Computed values

According to DFT-r2SCAN, NpScLi$_2$S$_4$ in P2/m, No. 10 has a Sc-3d N(E$_F$) per eV per Sc atom of 0.024, a Np-6d N(E$_F$) per eV per Np atom of 0.016, a Np-5f N(E$_F$) per eV per Np atom of 0.13 and a S-3p N(E$_F$) per eV per S atom of 0.008.
At the r²SCAN+rVV10 level, Ca2YMgTe4 in P2/m shows a Ca-3d N(E$_F$) per eV per Ca atom of 0.31, an Y-4d N(E$_F$) per eV per Y atom of 1.34, a Te-5s N(E$_F$) per eV per Te atom of 0.004 and a Te-5p N(E$_F$) per eV per Te atom of 0.037.
At the DFT-r2SCAN level, NaAg2Cd4 in I4/mmm shows an Ag-4d N(E$_F$) per eV per Ag atom of 0.035 and a Cd-4d N(E$_F$) per eV per Cd atom of 0.005.
According to r²SCAN+rVV10, VOTe in Pmmn has a V-3d N(E$_F$) per eV per V atom of 0.44, an O-2p N(E$_F$) per eV per O atom of 0.039, a Te-5s N(E$_F$) per eV per Te atom of 0.018 and a Te-5p N(E$_F$) per eV per Te atom of 0.41.
According to DFT-r2SCAN, Al$_2$InAu$_8$ in C2/m, No. 12 has an Au-5d N(E$_F$) per eV per Au atom of 0.066, an In-5s N(E$_F$) per eV per In atom of 0.11, an In-5p N(E$_F$) per eV per In atom of 0.34 and an Al-3p N(E$_F$) per eV per Al atom of 0.27.
According to DFT-r2SCAN, GaZn$_2$Hf in P4/mmm, No. 123 has a Hf-5d N(E$_F$) per eV per Hf atom of 0.69, a Zn-3d N(E$_F$) per eV per Zn atom of 0.010, a Ga-4s N(E$_F$) per eV per Ga atom of 0.006 and a Ga-4p N(E$_F$) per eV per Ga atom of 0.15.
According to DFT-r2SCAN, AlAu$_6$Y in C2/m, No. 12 has an Y-4d N(E$_F$) per eV per Y atom of 0.57, an Au-5d N(E$_F$) per eV per Au atom of 0.073 and an Al-3p N(E$_F$) per eV per Al atom of 0.41.
According to DFT-r2SCAN, Cr2Os3Ir3 in Pm has a Cr-3d N(E$_F$) per eV per Cr atom of 0.71, an Os-5d N(E$_F$) per eV per Os atom of 0.59 and an Ir-5d N(E$_F$) per eV per Ir atom of 0.38.
At the DFT-r2SCAN level, SnAlS$_2$ in R$\bar{3}$m, No. 166 shows an Al-3p N(E$_F$) per eV per Al atom of 0.009, a Sn-5s N(E$_F$) per eV per Sn atom of 0.13, a Sn-5p N(E$_F$) per eV per Sn atom of 0.30 and a S-3p N(E$_F$) per eV per S atom of 0.094.
At the DFT-r2SCAN level, Ni$_3$Ca$_2$Si$_2$ in C2/m, No. 12 shows a Ca-3d N(E$_F$) per eV per Ca atom of 0.30, a Ni-3d N(E$_F$) per eV per Ni atom of 0.51 and a Si-3p N(E$_F$) per eV per Si atom of 0.46.
At the DFT-r2SCAN level, La2Pt4Ge3As in P-4m2 shows an As-4p N(E$_F$) per eV per As atom of 0.30.
According to DFT-r2SCAN, Au$_3$Pt$_2$Ca in P6/mmm, No. 191 has a Ca-3d N(E$_F$) per eV per Ca atom of 0.13, a Pt-5d N(E$_F$) per eV per Pt atom of 0.32 and an Au-5d N(E$_F$) per eV per Au atom of 0.10.
At the DFT-r2SCAN level, Mn$_2$ZrMgGe$_2$ in P4mm, No. 99 shows a Zr-4d N(E$_F$) per eV per Zr atom of 0.48, a Mn-3d N(E$_F$) per eV per Mn atom of 0.33, a Ge-4s N(E$_F$) per eV per Ge atom of 0.006 and a Ge-4p N(E$_F$) per eV per Ge atom of 0.11.
According to DFT-r2SCAN, MnV$_2$B$_2$ in P4/mbm, No. 127 has a V-3d N(E$_F$) per eV per V atom of 0.92, a Mn-3d N(E$_F$) per eV per Mn atom of 0.77 and a B-2p N(E$_F$) per eV per B atom of 0.077.
At the DFT-r2SCAN level, MoW$_2$Nb$_6$ in C2/m, No. 12 shows a Nb-4d N(E$_F$) per eV per Nb atom of 0.92, a W-5d N(E$_F$) per eV per W atom of 0.59 and a Mo-4d N(E$_F$) per eV per Mo atom of 0.56.
According to DFT-r2SCAN, PtAuZn in Amm2 has a Pt-5d N(E$_F$) per eV per Pt atom of 0.15, an Au-5d N(E$_F$) per eV per Au atom of 0.053 and a Zn-3d N(E$_F$) per eV per Zn atom of 0.005.
According to DFT-r2SCAN, TiAu6Al2 in Fmmm has a Ti-3d N(E$_F$) per eV per Ti atom of 0.84, an Au-5d N(E$_F$) per eV per Au atom of 0.048 and an Al-3p N(E$_F$) per eV per Al atom of 0.17.
At the DFT-r2SCAN level, Tl$_5$Sr$_3$ in Cmcm, No. 63 shows a Sr-4d N(E$_F$) per eV per Sr atom of 0.41, a Tl-6s N(E$_F$) per eV per Tl atom of 0.043 and a Tl-6p N(E$_F$) per eV per Tl atom of 0.47.
At the DFT-r2SCAN level, Ga$_2$Ru$_3$Ti in P4/mmm, No. 123 shows a Ti-3d N(E$_F$) per eV per Ti atom of 0.22, a Ru-4d N(E$_F$) per eV per Ru atom of 1.05, a Ga-4s N(E$_F$) per eV per Ga atom of 0.011 and a Ga-4p N(E$_F$) per eV per Ga atom of 0.14.
At the DFT-r2SCAN level, AlMo$_2$V in P4$_2$/mmc, No. 131 shows a V-3d N(E$_F$) per eV per V atom of 1.19, a Mo-4d N(E$_F$) per eV per Mo atom of 0.36 and an Al-3p N(E$_F$) per eV per Al atom of 0.17.
According to DFT-r2SCAN, Al$_2$Zn$_2$Au$_5$ in C2/m, No. 12 has an Au-5d N(E$_F$) per eV per Au atom of 0.069, a Zn-3d N(E$_F$) per eV per Zn atom of 0.006 and an Al-3p N(E$_F$) per eV per Al atom of 0.31.
According to DFT-r2SCAN, NiErB$_4$ in I4/mmm, No. 139 has an Er-5d N(E$_F$) per eV per Er atom of 0.40, a Ni-3d N(E$_F$) per eV per Ni atom of 0.61 and a B-2p N(E$_F$) per eV per B atom of 0.13.
According to DFT-r2SCAN, AlIn$_4$Mg$_3$Sr$_2$ in P$\bar{4}$m2, No. 115 has a Sr-4d N(E$_F$) per eV per Sr atom of 0.38, an In-5s N(E$_F$) per eV per In atom of 0.034, an In-5p N(E$_F$) per eV per In atom of 0.53 and an Al-3p N(E$_F$) per eV per Al atom of 0.13.
According to DFT-r2SCAN, SnCu$_2$LaN in Cmcm, No. 63 has a La-5d N(E$_F$) per eV per La atom of 0.14, a La-4f N(E$_F$) per eV per La atom of 0.052, a Cu-3d N(E$_F$) per eV per Cu atom of 0.13, a Sn-5s N(E$_F$) per eV per Sn atom of 0.051, a Sn-5p N(E$_F$) per eV per Sn atom of 0.52 and a N-2p N(E$_F$) per eV per N atom of 0.16.